Computed values

Rb₃Ta₃W₁₃S₃₂ [P6̄, No. 174]
functional: hybrid DFT (HSE06)
calculated E_g: 2.22 eV

Rb₂Cl [P3̄m1, No. 164]
functional: r2SCAN+rVV10
magnetic moment per atom: 0.00 μ_B/atom

CdTe₃(101̄4) slab [P3̄m1, No. 164]
functional: r2SCAN+rVV10
E_surf: 0.03 J/m^2

In₂Si₂O₅ [Fm3̄m, No. 225]
functional: DFT (r2SCAN)
magnetic moment per atom: 0.00 μ_B/atom

Sr₃Au₂Zn₃ [Cmcm, No. 63]
functional: r2SCAN+rVV10
bulk modulus B: 38 GPa

MnAl₃Cr₄O₁₂ [P1̄, No. 2]
functional: r2SCAN+U
modulus of rigidity (G): 103 GPa
Young modulus: 271 GPa

Zr₅N₂ [C2/c, No. 15]
functional: DFT (r2SCAN)
mean atomic volume: 17.3 Å³/atom

TiSi₂ [I4/mmm, No. 139]
functional: DFT (r2SCAN)
mass density: 4.09 g cm⁻³
energy relative to competing phases: 230 meV atom⁻¹
cohesion energy: 4.99 eV atom⁻¹
density of states at the Fermi level: 0.50 per eV per atom
expt.: TiSi2 (Fddd): density = 4.07 g/cm³